Calculated properties

Task: estimate the r²SCAN on r²SCAN+rVV10 geometries result for a surface Zr atom (bonded to 6 O, and to O of the adsorbate; 1.5 Å below the adsorbate-free surface's top heavy atom) beside the adsorbed product of the step O-Zr(NEtMe)3* + H2O → O-Zr(NEtMe)2(OH)* + HNEtMe (earlier: Zr(NEtMe)4 binds at O-H and loses NEtMe as HNEtMe) on ZrO₂(1̄11) (monoclinic, hydroxylated, bridging OH at 4.5 nm⁻²) (coverage 0.75 per nm²) (remark: the product may have lower forms).
Answer: Bader charge of Zr (ground state) 2.67 e and Bader charge of Zr (with the core hole, counting its charge) 2.73 e